First-principles data

compound	space group	theory	result
Ba2Cu2RhO6	C2/m	r2SCAN+U	average Bader volume of Ba 22.5 Å^3; average Bader volume of Cu 11.8 Å^3; average Bader volume of Rh 10.8 Å^3; average Bader volume of O 12.8 Å^3
titanium aluminum boride Ti2AlB6	P6/mmm	DFT (r2SCAN)	average Bader volume of Ti 8.4 Å^3; average Bader volume of Al 4.1 Å^3; average Bader volume of B 9.3 Å^3
rubidium thallium indium chloride RbTl2InCl4	P2/m	r2SCAN+rVV10	average Bader volume of Rb 27.6 Å^3; average Bader volume of Tl 32.6 Å^3; average Bader volume of In 31.8 Å^3; average Bader volume of Cl 34.2 Å^3
zinc manganese iridium oxide ZnMnIrO6	P-31c	r2SCAN+U	average Bader volume of Zn 8.9 Å^3; average Bader volume of Mn 6.5 Å^3; average Bader volume of Ir 10.6 Å^3; average Bader volume of O 11.3 Å^3
strontium tin germanide Sr8Sn2Ge	C2/m	DFT (r2SCAN)	average Bader volume of Sr 29.5 Å^3; average Bader volume of Sn 67.6 Å^3; average Bader volume of Ge 64.0 Å^3
YCuIn intermetallic	P63/mmc	DFT (r2SCAN)	average Bader volume of Y 16.6 Å^3; average Bader volume of Cu 20.8 Å^3; average Bader volume of In 27.3 Å^3
Sr2Pt2Al intermetallic	C2/c	DFT (r2SCAN)	average Bader volume of Sr 19.4 Å^3; average Bader volume of Pt 32.6 Å^3; average Bader volume of Al 14.8 Å^3
lithium yttrium protactinium sulfide Li3Y3PaS8	R-3m	DFT (r2SCAN)	average Bader volume of Li 4.0 Å^3; average Bader volume of Y 14.4 Å^3; average Bader volume of Pa 19.4 Å^3; average Bader volume of S 32.4 Å^3
beta-sodium manganese pyrophosphate	-	r2SCAN+U	average Bader volume of Na 9.2 Å^3; average Bader volume of Mn 10.2 Å^3; average Bader volume of P 2.9 Å^3; average Bader volume of O 16.7 Å^3
PuSbOSe2	P4/nmm	r2SCAN+rVV10	average Bader volume of Pu 18.8 Å^3; average Bader volume of Sb 22.8 Å^3; average Bader volume of O 11.5 Å^3; average Bader volume of Se 29.2 Å^3
Hf3Pd7 intermetallic	C2/m	DFT (r2SCAN)	average Bader volume of Hf 12.9 Å^3; average Bader volume of Pd 17.8 Å^3
LaY2Ag intermetallic	P4mm	DFT (r2SCAN)	average Bader volume of La 32.3 Å^3; average Bader volume of Y 27.1 Å^3; average Bader volume of Ag 32.5 Å^3
Sr3Pt2Ga4	C2/m	DFT (r2SCAN)	average Bader volume of Sr 19.6 Å^3; average Bader volume of Pt 32.7 Å^3; average Bader volume of Ga 24.3 Å^3
thallium lead hafnium selenide Tl2PbHfSe4	C2/c	r2SCAN+rVV10	average Bader volume of Tl 30.1 Å^3; average Bader volume of Pb 25.1 Å^3; average Bader volume of Hf 13.7 Å^3; average Bader volume of Se 31.2 Å^3
Mn3Pd2Au3 intermetallic	P-62m	DFT (r2SCAN)	average Bader volume of Mn 11.1 Å^3; average Bader volume of Pd 17.4 Å^3; average Bader volume of Au 20.3 Å^3
Ag2Al2TeS3	C2	DFT (r2SCAN)	average Bader volume of Ag 22.4 Å^3; average Bader volume of Al 5.8 Å^3; average Bader volume of Te 40.9 Å^3; average Bader volume of S 29.8 Å^3
Co14NiIr intermetallic	P4/mmm	DFT (r2SCAN)	average Bader volume of Co 10.7 Å^3; average Bader volume of Ni 11.3 Å^3; average Bader volume of Ir 16.6 Å^3
TiMn4Sn	F-43m	DFT (r2SCAN)	average Bader volume of Ti 11.4 Å^3; average Bader volume of Mn 13.8 Å^3; average Bader volume of Sn 21.0 Å^3
RaMn(SO4)2	C2/m	r2SCAN+U	average Bader volume of Ra 29.0 Å^3; average Bader volume of Mn 10.0 Å^3; average Bader volume of S 3.6 Å^3; average Bader volume of O 16.3 Å^3
Zr11Ni4Zn9 intermetallic	Cmmm	DFT (r2SCAN)	average Bader volume of Zr 15.9 Å^3; average Bader volume of Ni 17.5 Å^3; average Bader volume of Zn 19.4 Å^3
lanthanum iridium germanide LaIr2Ge2	I4/mmm	DFT (r2SCAN)	average Bader volume of La 20.7 Å^3; average Bader volume of Ir 20.6 Å^3; average Bader volume of Ge 15.8 Å^3
silver nickel fluoride AgNiF3	R-3	r2SCAN+U	average Bader volume of Ag 18.8 Å^3; average Bader volume of Ni 8.8 Å^3; average Bader volume of F 13.1 Å^3
C19H16AuClN2	Cc	r2SCAN+rVV10	average Bader volume of N 11.3 Å^3; average Bader volume of H 6.4 Å^3; average Bader volume of Au 30.9 Å^3; average Bader volume of C 10.5 Å^3; average Bader volume of Cl 33.7 Å^3
Lu2Ni2In intermetallic	P4/mbm	DFT (r2SCAN)	average Bader volume of Lu 14.9 Å^3; average Bader volume of Ni 18.9 Å^3; average Bader volume of In 25.3 Å^3
calcium lanthanum sulfide CaLa4S5	I4/m	r2SCAN+rVV10	average Bader volume of Ca 13.5 Å^3; average Bader volume of La 22.5 Å^3; average Bader volume of S 28.8 Å^3
Sc2FeRhGa4 intermetallic	Amm2	DFT (r2SCAN)	average Bader volume of Sc 11.5 Å^3; average Bader volume of Fe 16.1 Å^3; average Bader volume of Rh 21.0 Å^3; average Bader volume of Ga 17.6 Å^3
copper silicide Cu5Si2	Cmcm	DFT (r2SCAN)	average Bader volume of Cu 11.7 Å^3; average Bader volume of Si 14.4 Å^3
cesium rubidium silver phosphide Cs2RbAg3P2	R-3m	r2SCAN+rVV10	average Bader volume of Cs 35.6 Å^3; average Bader volume of Rb 30.6 Å^3; average Bader volume of Ag 25.3 Å^3; average Bader volume of P 31.9 Å^3
cesium beryllium hafnium selenide Cs2BeHfSe4	Fddd	r2SCAN+rVV10	average Bader volume of Cs 40.4 Å^3; average Bader volume of Be 2.6 Å^3; average Bader volume of Hf 15.6 Å^3; average Bader volume of Se 42.6 Å^3
cobalt nickel germanide CoNiGe2	Pmc21	DFT (r2SCAN)	average Bader volume of Co 11.6 Å^3; average Bader volume of Ni 12.0 Å^3; average Bader volume of Ge 14.4 Å^3
hafnium palladium silicide HfPd2Si2	I4/mmm	DFT (r2SCAN)	average Bader volume of Hf 14.7 Å^3; average Bader volume of Pd 17.2 Å^3; average Bader volume of Si 14.4 Å^3
Ca2FeO4	I41/acd	r2SCAN+U	average Bader volume of Ca 11.8 Å^3; average Bader volume of Fe 6.4 Å^3; average Bader volume of O 13.3 Å^3